At the r²SCAN+rVV10 level, monoclinic Sr5As2P6 (#12) shows a rms displacement along one axis at 0 K (Sr) of 0.044 Å, a rms displacement along one axis at 0 K (As) of 0.044 Å and a rms displacement along one axis at 0 K (P) of 0.050 Å.

According to DFT-r2SCAN, orthorhombic Mg14CdZnO16 (#47) has a rms displacement along one axis at 0 K (Mg) of 0.048 Å, a rms displacement along one axis at 0 K (Cd) of 0.032 Å, a rms displacement along one axis at 0 K (Zn) of 0.039 Å and a rms displacement along one axis at 0 K (O) of 0.052 Å.